Computed values

## ScInAl2S6 in R3, Hg substituting for Al (site 1 of 2), 1 in 8
r²SCAN results
cell length a: 6.339 Å
c-axis length: 17.08 Å
avg. dopant–NN distance (6 neighbors): 2.930 Å
relative change in mean atomic volume: 2.057 %

## rhombohedral ScInO3 (11-20) in R3c, no. 161, film 10.7 angstroms in thickness
LDA results
average nearest-neighbour interatomic distance: 2.033 Å
height difference between the highest and lowest nuclei in the film: 9.576 Å
minimum interatomic distance: 1.965 Å